First-principles data

Within rVV10, Pb2ZnO2Cl2 (C2/m) is found to have an electron effective mass m* of 0.48 mₑ.